Calculated properties

We ran DFT (r2SCAN) on a Ga atom (bonded to 4 O; 3.24 Å from the defect) at interstitial H (charge -1; as H on metal; nearest metals Zn at 1.6 Å, Zn at 1.7 Å, Zn at 2.8 Å, Ga at 3.0 Å and Zn at 3.1 Å) in a-Ga-Zn-O (cation ratio Ga:Zn = 2:1) (remark: such values missed their lab check; a learned potential made the glass; usually not the lowest form at this charge) and found that its ⁷¹Ga NMR quadrupolar coupling parameter C_Q is 18.2 MHz and its electric field gradient asymmetry parameter is 0.40.
We ran DFT (r2SCAN) on BP in No. 216 (in tension along [110], other stresses relaxed) (remark: not checked against measurements; approximate; only a few wavevectors were tested) and found that its critical true stress σ_c (phonon instability occurs first) is 42.9 GPa and its relative elongation ΔL/L_0 at the first loss of stability is 21.5 %.
When CO₂ adsorbed on O-precovered Ir(211) with 9.1 O atoms per nm² (1.09 nm² cell) is calculated with r2SCAN+rVV10//rev-vdW-DF2 (remark: the same calculation in rev-vdW-DF2 missed its lab check on clean surfaces; the layer has a lower arrangement that the search missed; the search may have missed a lower arrangement of the layer; it binds differently on the clean surface), the change in adsorption energy relative to the clean surface (positive = weaker binding) is 0.39 eV.
We ran transition-state theory with Eckart tunneling on ωB97M-V//ωB97X-D3(BJ) on the gas-phase reaction MoCp2 + Si(OH)(NH2)3 → MoH(OSi(NH2)3)Cp2 (second reactant: a molecular model of a silanol on nitride; surface modeled: silicon nitride) (remark: not checked against measurements; needs a change of spin, so may be far slower; another path, which needs no crossing of spins, may set the rate) and found that its base-10 logarithm of the bimolecular rate constant in cm³ molecule⁻¹ s⁻¹ for the singlet path at 100 °C in the high-pressure limit is -22.3, its base-10 logarithm of the bimolecular rate constant in cm³ molecule⁻¹ s⁻¹ for the singlet path at 200 °C in the high-pressure limit is -21.2, its base-10 logarithm of the bimolecular rate constant in cm³ molecule⁻¹ s⁻¹ for the singlet path at 300 °C in the high-pressure limit is -20.4 and its base-10 logarithm of the bimolecular rate constant in cm³ molecule⁻¹ s⁻¹ for the singlet path at 400 °C in the high-pressure limit is -19.8.
When the polar Pca2₁ phase of Hf₀.₇₅Zr₀.₂₅O₂ with 12.5 cat.% Ga and compensating vacancies on 3.12% of O sites (stress-free, one quasi-random Hf21Zr7Ga4O62 cell) is calculated with r2SCAN+rVV10, the mean Z* of Ga is 3.43 e, the mean Z* of Hf is 5.14 e, the mean Z* of Zr is 5.24 e and the mean Z* of O is -2.55 e.
When an aluminum vacancy complexed with a nitrogen substitutional on oxygen (V_Al–N_O) in theta-Al₂O₃ (charge +1, spin 1/2, on the Al site with 4 O at a mean 1.77 Å and the O site with 3 Al at a mean 1.83 Å, about C1 symmetry, nucleus: N with 1 O at 1.20 Å, part of the defect and with the most spin) is calculated with hybrid DFT (HSE06), the p contribution to the site's PAW-sphere spin magnetisation is 0.534 electrons.
When a perovskite superlattice with CaTiO₃ and CaZrO₃ layered parallel to the (111) plane (2 and 2 cation planes in turn, stress-free) is calculated with HSE06 on r2SCAN+rVV10 geometries (remark: not checked against measurements), the ΔE vs. 0.5 CaTiO₃ (perovskite) + 0.5 CaZrO₃ (perovskite) is 78.9 meV per formula unit.
When thermal ALD of Co films on the (0001) surface of Co with Co(EtCp)2 as precursor and O₂ as coreactant (doses: 10 Pa for 2 s then 100 Pa for 10 s, with 5 s purges) is calculated with a mean-field microkinetic model on rev-vdW-DF2 (worse than guessing on published processes) (remark: this model missed its lab check; the growth of metal is probably false, as such processes give oxides; may miss an oxide, with no Hubbard U; the model has no sink for the precursor's carbon, so any that stays limits growth; saturation is unsure, as dense layers rebuild the surface; self-limited growth), the net per-cycle Co growth at 300 °C is 1.4 atoms/nm² and the net per-cycle Co growth at 400 °C is 1.3 atoms/nm².
We ran r2SCAN+rVV10 on initially bare Rh(100), after adsorbing 3.5 N per nm² (1.15 nm² cell) (remark: its electronic state is in doubt) and found that its n_bb,broken per simulation cell is 0.
We ran transition-state theory on RPBE//r2SCAN+rVV10 on the reaction AsH3(g) + CH3* → AsH2* + CH4(g) (exchange with a surface group; the molecule's H atom bonds to the surface group's C atom, and the rest of the molecule stays on the surface) at a surface Al atom on otherwise unpassivated AlSb(110) surface (a neighbouring Sb bears H, 1.61 nm² cell) (remark: not checked against measurements) and found that its log10 r (r in s⁻¹ per free site), from the gas phase at 1 Torr and 400 °C is -4.9, its log10 r (r in s⁻¹ per free site), from the gas phase at 1 Torr and 550 °C is -3.7, its log10 r (r in s⁻¹ per free site), from the gas phase at 1 Torr and 700 °C is -2.8 and its log k (base 10, s⁻¹) referenced to the adsorbed state, T = 400 °C is 3.9.
When rocksalt BaO with 2 Ba replaced by Ca in a supercell of 16 formula units (one quasi-random cell, stress-free, space group Fmmm) is calculated with r2SCAN+rVV10 (remark: not checked against measurements; its symmetry isn't settled), the average bond length at the Ca sites is 2.547 Å, the shortest nearest-neighbour bond length at Ca sites is 2.531 Å, the ECN of Ca is 6, the maximum atomic displacement of Ca relative to its ideal position is 0.06 Å, the average bond length at the Ba sites is 2.736 Å and the shortest nearest-neighbour bond length at Ba sites is 2.670 Å.
We ran TASK on interstitial H near the interface of Al2SiO5 on GaN(0001) (5.1 Å into the GaN from interface 2, the N face, (000-1), of GaN against Al2SiO5, bonded to 1 N at charge +1, bonded to 3 Ga at charge -1) (remark: one site in one model; the same calculation in HSE06 missed its lab check) and found that its effective electron correlation energy, U_eff, of the defect in charge state 0 is -2.59 eV.
We ran TASK on an O vacancy near the o-HfO₂(100)/a-SiO₂ interface (0.3 Å into the orthorhombic HfO2 from interface 1) (remark: one site in one model; the same calculation in HSE06 missed its lab check) and found that its trap energy above the o-HfO₂ valence band maximum, +2/0 transition is 3.38 eV, its trap energy above the o-HfO₂ valence band maximum, 0/-1 transition is 4.66 eV and its trap energy above the o-HfO₂ valence band maximum, -1/-2 transition is 4.61 eV.
We ran a mean-field microkinetic model on r2SCAN+rVV10//rev-vdW-DF2 (worse than guessing on published processes) on thermal ALD of Ru on Ru(101̄1) using (ethylbenzene)(1,3-cyclohexadiene)Ru(0) followed by O₂ (doses: 10 Pa for 2 s then 100 Pa for 10 s, with 5 s purges, PhEt: ethylbenzene, chd: 1,3-cyclohexadiene) (remark: this model missed its lab check; the model has no sink for the precursor's carbon, so any that stays limits growth; saturation is unsure, as dense layers rebuild the surface; near this end, the lack of growth may be false, as a ligand can't leave in the model) and found that its ALD window lower temperature limit, 50–400 °C scan is 225 °C.
When Si₃Ge (space group P-4m2) in which N replaces 1.04% of the Si atoms (3.8×10²⁰ cm⁻³) (ordered alloy, periodic array of neutral dopants, site beside 4 Si, at the undoped r2SCAN lattice, site symmetry m, no spin-orbit coupling) is calculated with TASK on r2SCAN geometries (remark: not checked against measurements; another form is close in energy, and other methods may prefer it), the magnetic moment per impurity atom is 1 Bohr magnetons, the magnetisation projected onto the N atom is 0.05 Bohr magnetons and the local magnetic moment on the neighbors of N is 0.29 Bohr magnetons.
We ran r2SCAN+rVV10 on the reaction O-AlH2(NEtMe2)* + H2O → O-AlH(OH)(NEtMe2)* + H2 (co-reactant's ligand exchange; following O-H* + AlH3(NEtMe2) → O-AlH2(NEtMe2)* + H2; the grafted Al is bonded to one O of the surface) on α-cristobalite SiO₂(101) surface with 4.9 single silanol groups/nm² (1.63 nm² cell) (remark: charges from the smooth valence density) and found that its net charge on the reacting Al atom from Bader analysis of the transition state is 2.40 e.
When a Ge-centred dangling bond with Si₂Ge back-bonds near the SiO₂/Si₀.₅Ge₀.₅(001) interface with Si₀.₅Ge₀.₅ at its own relaxed lattice constant (1.4 Å into the Si0.5Ge0.5 from interface 1, total charge +1, reaction: Ge-H → bare Ge + H in a nearby bond) is calculated with HSE06 + transition-state theory with a kT/h prefactor (remark: one path at one site in one model; this method missed its lab check), the log10 of the reverse-reaction rate per second with zero-point vibrational energy correction, 125 °C is 7.3 and the log10 of the reverse-reaction rate per second with zero-point vibrational energy correction, 400 °C is 9.8.
When the reaction COH* → CO* + H* on Al-terminated NiAl(100) is calculated with RPBE//rev-vdW-DF2 (remark: not checked against measurements), the reaction energy for separately adsorbed reactants and products is -0.93 eV.
We ran harmonic transition-state theory on rev-vdW-DF2 on the reaction AlH2(Me-amd)* → AlH2* + Me-amd* on Al/Cu-terminated η2-CuAl(001) (axes b < c < a) (Me-amd: N,N'-dimethylacetamidinate) (remark: this method missed its lab check on barriers) and found that its log10 of the forward rate constant in s⁻¹ at 200 °C is 9.7, its log10 of the forward rate constant in s⁻¹ at 300 °C is 10.5, its log10 of the forward rate constant in s⁻¹ at 400 °C is 11.1, its log₁₀(k_−1/s⁻¹), reverse step, per site with θ = 1 for each reacting adsorbate, T = 300 °C is 8.3 and its base-10 logarithm of the reactive sticking coefficient at 300 °C is 0.0.
When an O atom (bonded to 3 Ga; 3.85 Å from the defect) at interstitial H (charge -1; as a hydroxyl; nearest metals Ga at 2.4 Å, Ga at 2.5 Å, Ga at 2.5 Å, Ga at 2.6 Å and Zn at 2.6 Å) in amorphous Ga-Zn oxide (Ga:Zn = 5:1) is calculated with HSE06 on r2SCAN geometries (remark: such values missed their lab check; a learned potential made the glass; metals trap two of the electrons; includes a lasting rearrangement of the glass), the ¹⁷O quadrupolar coupling constant C_Q is 6.14 MHz.
We ran r2SCAN+rVV10 on a gain peak (mostly the Si-H stretch of SiH bonded to three Si; the higher in wavenumber of 2 such) in the infrared difference spectrum (after less before, reacting groups only, field normal to the surface, 20 cm-1 line width) of the step Si-H* + Hf(MeCp)2Me(OMe) → Si-Hf(MeCp)2(OMe)* + CH4 on Si(100)-(2×1), with one H on each dimer atom (1.2 nm² cell) (remark: not checked against measurements; the product may have lower forms) and found that its IR band strength gained per cell, quoted for a single line with the same peak height is 9.2 km/mol.
We ran DFT (r2SCAN) on an Ru atom dissolved interstitially in amorphous Zn₂SiO₄ (charge +2, mean over cells) (remark: a learned potential made the glass) and found that its glass strain energy at the initial minimum of the migration path is 4.38 eV.
When the wet-etch step in which HF and H₃O⁺ in water jointly break the Si-O bond of the SiGe cluster model SiH(GeH₃)₂-OH (3 further explicit waters, etchant at 1 mol/L, its parts already together, associative path) is calculated with LC-ωPBE-D3(BJ)/SMD//B3LYP-D4 (remark: this method missed its lab check), the Gibbs free energy of the reactant complex relative to the separated reactants at 25 °C is 16.2 kJ/mol, the G_rel of the 1st TS (Si–F formation with 3-fold H transfer, 25 °C, separated reactants as reference) is 44.1 kJ/mol, the free energy ΔG of the reaction intermediate referenced to infinitely separated reactants (adduct, 25 °C) is 17.3 kJ/mol and the G(product complex) − G(separated reactants) at 25 °C is 5.7 kJ/mol.
We ran DD-PBE0 on HSE06 geometries on a copper substitutional on yttrium (Cu_Y) in cubic Y₂O₃ (charge -1, spin 1/2, on the Y site with 6 O at a mean 2.28 Å, about C1 symmetry, nucleus: O with 1 Cu at 2.07 Å and 3 Y at 2.28 to 2.37 Å, 2.07 Å from the atom with the most spin, mean of 2 alike) and found that its isotropic part of the ¹⁷O hyperfine tensor is -32.8 MHz, its uniaxial hyperfine constant b of the oxygen-17 nucleus (A∥ = a + 2b) is -11.0 MHz, its nuclear quadrupole coupling constant of ¹⁷O is -3.21 MHz and its spin-up minus spin-down electron count in the atom's Voronoi cell is 0.061 electrons.